Calculated properties

* interstitially dissolved hydrogen at the asymmetric 70° boundary between (10 -6 -4 1) and (8 -6 -2 -9) facing planes in hcp ruthenium, MLIP stability rank 80/112 (rank 1 most stable), solute coverage 0.99 atoms/nm²: r2SCAN + Landauer transport (remark: this method missed its lab check on pure metals' clean boundaries) specific resistance added to the clean boundary's 0.091 fΩ m², specific resistance 0.851 fΩ m², mean electron reflection probability (incident from the (10 -6 -4 1) grain) 54.6 %, mean electron reflection probability (incident from the (8 -6 -2 -9) grain) 60.0 %, Landauer conductance per area 0.6735 ×10¹⁵ S/m²
* asymmetric 52.2° Σ75 CSL boundary (3 -4 0)/(2 -11 10) decorated with oxygen in NiAl (structure type CsCl), lowest arrangement found, 1.63 solute atoms per nm²: PBEsol + Landauer transport (remark: the same calculation in r2SCAN missed its lab check on pure metals' clean boundaries; the solute changed the boundary's structure; a lower structure may exist; may depend on the cell's size; may not be converged) specific resistance added to the clean boundary's 0.143 fΩ m², specific resistance 0.832 fΩ m², mean electron reflection probability (incident from the (3 -4 0) grain) 46.0 %, mean electron reflection probability (incident from the (2 -11 10) grain) 46.4 %, Landauer conductance per area 0.5559 ×10¹⁵ S/m²
* Si at the grain boundary of a Σ13 (431)[-111] symmetric tilt bicrystal of bcc Mo, replacing Mo, 0.99 solute atoms per nm²: r2SCAN + Landauer transport (remark: this method missed its lab check on pure metals' clean boundaries; may not be converged) specific resistance added to the clean boundary's 0.077 fΩ m², specific resistance 0.888 fΩ m², mean electron reflection probability 51.3 %, Landauer conductance per area 0.5777 ×10¹⁵ S/m²
* Zn substituting for Ru at the Σ3 (112)[1-10] symmetric tilt grain boundary in CsCl-type RuAl, solute concentration per unit boundary area: 4.59 nm⁻²: PBEsol + Landauer transport (remark: the same calculation in r2SCAN missed its lab check on pure metals' clean boundaries; the solute changed the boundary's structure; may not be converged) specific resistance added to the clean boundary's 1.03 fΩ m², specific resistance 1.65 fΩ m², mean electron reflection probability 69.4 %, Landauer conductance per area 0.4191 ×10¹⁵ S/m²
* C solutes at the symmetric Σ3 (111)[1-10] tilt boundary in bcc W, interstitial site, solute coverage 5.75 atoms/nm²: PBEsol+SOC + Landauer transport (remark: the same calculation in r2SCAN missed its lab check on pure metals' clean boundaries; the functionals differ widely on the added resistance; may not be converged) specific resistance added to the clean boundary's 0.73 fΩ m², specific resistance 2.17 fΩ m², mean electron reflection probability 63.2 %, Landauer conductance per area 0.2913 ×10¹⁵ S/m²
* H-decorated Σ11 (113)[1-10] STGB of FCC Rh, interstitial site, solute coverage 2.78 atoms/nm²: LAK + Landauer transport (remark: the same calculation in r2SCAN missed its lab check on pure metals' clean boundaries) specific resistance added to the clean boundary's 0.009 fΩ m², specific resistance 0.196 fΩ m², mean electron reflection probability 31.8 %, Landauer conductance per area 1.626 ×10¹⁵ S/m²
* Ni-decorated Σ11 (113)[1-10] STGB of FCC Cu, replacing Cu, 1.18 solute atoms per nm²: LAK + Landauer transport (remark: the same calculation in r2SCAN missed its lab check on pure metals' clean boundaries; the solute hardly binds there; the solute's site lies off the boundary plane; may not be converged) specific resistance added to the clean boundary's 0.0165 fΩ m², specific resistance 0.0835 fΩ m², mean electron reflection probability 8.64 %, Landauer conductance per area 1.034 ×10¹⁵ S/m²
* Cl substituting for Si at the Σ3 (112)[1-10] symmetric tilt grain boundary in fluorite CoSi2, 2.89 solute atoms per nm²: LAK + Landauer transport (remark: the same calculation in r2SCAN missed its lab check on pure metals' clean boundaries; the solute changed the boundary's structure; may not be converged) specific resistance added to the clean boundary's 0.030 fΩ m², specific resistance 1.84 fΩ m², mean electron reflection probability 59.7 %, Landauer conductance per area 0.3253 ×10¹⁵ S/m²
* (101)[010] symmetric tilt grain boundary in θ-CuAl₂ doped with interstitial fluorine, solute concentration per unit boundary area: 1.08 nm⁻²: LAK + Landauer transport (remark: the same calculation in r2SCAN missed its lab check on pure metals' clean boundaries; a lower structure of the clean boundary exists; may not be converged) specific resistance added to the clean boundary's 0.104 fΩ m², specific resistance 0.781 fΩ m², mean electron reflection probability 42.8 %, Landauer conductance per area 0.5476 ×10¹⁵ S/m²
* Ti at the Σ5 (310)[001] symmetric tilt grain boundary of Ir (fcc), replacing Ir, 1.07 solute atoms per nm²: r2SCAN + Landauer transport (remark: this method missed its lab check on pure metals' clean boundaries; may not be converged) specific resistance added to the clean boundary's 0.055 fΩ m², specific resistance 0.844 fΩ m², mean electron reflection probability 63.3 %, Landauer conductance per area 0.7500 ×10¹⁵ S/m²
* (011) twin boundary in C54 TiSi₂ decorated with N interstitials, 0.88 solute atoms nm⁻², cell setting with a shortest and c longest: PBEsol + Landauer transport (remark: the same calculation in r2SCAN missed its lab check on pure metals' clean boundaries) specific resistance added to the clean boundary's 0.182 fΩ m², specific resistance 0.960 fΩ m², mean electron reflection probability 37.0 %, Landauer conductance per area 0.3854 ×10¹⁵ S/m²
* Al substituting for Sc at the asymmetric 35.4° grain boundary (1 -4 1)/(-11 -4 5) (Σ27) in L12 Al3Sc, 0.94 antisites per square nanometer, most stable of the structures examined: r2SCAN + Landauer transport (remark: this method missed its lab check on pure metals' clean boundaries; includes any change in the boundary's own structure) specific resistance added to the clean boundary's -0.129 fΩ m²